Calculations on PuIn2 in Cmmm with PET-OMat-S (machine-learned potential) (remark: not the ground state) yield an atomic volume of 25.6 Å^3/atom. Calculations on Ba2CuF6 in I4/mmm with PBEsol+DMFT yield a calculated VBM–CBM gap of 5.55 eV. With r²SCAN, we obtain for BeO2 in Pa-3 a CBM effective mass of 1.74 m_0. Calculations on Sc4Po3Te in Pm-3m with HSE06 yield a ΔH_f of -0.94 eV atom⁻¹. Calculations on SrTiH4 in R-3m with r²SCAN+SOC yield an atomic volume of 10.7 Å^3/atom. With SCAN+rVV10, we obtain for Ca2NbO4 in I4/mmm a ΔH_f of -3.10 eV atom⁻¹. Calculations on K2CdGeO4 in I-4 with MACE-MPA-0 (machine-learned potential) yield an atomic volume of 17.8 Å^3/atom. With vdW-DF-cx, we obtain for Mg4Pt3Al in P4/mmm (remark: doubtful: it includes the strain energy of another functional's geometry) a ΔH_f of -0.65 eV atom⁻¹. Calculations on WPSe5 in C2/c with PET-MAD-S 1.6 (machine-learned potential) yield a compression modulus of 42 GPa. With r²SCAN, we obtain for ScTiPbN in P-3m1 (P-3m1-ordered, unlike-pair fraction 0%) a DOS near E_F (about ±0.4 eV) of 0.476 states/eV per atom. Calculations on Ta2Mo2CN3 in P3m1 (uniaxial strain ∥ [0001]: +1%) with r²SCAN yield a lattice constant a of 2.903 Å, a unit cell dimension c of 11.65 Å, a volumetric mass density of 11.87 g/cm^3, a nearest-neighbor distance averaged over all atoms of 2.201 Å, a shortest C nearest-neighbour distance of 2.178 Å and a longest C–X distance (X = first-shell neighbor) of 2.246 Å. Calculations on PtAgCuAl in Pmmm with PET-MAD-S 1.6 (machine-learned potential) yield a compression modulus of 144 GPa.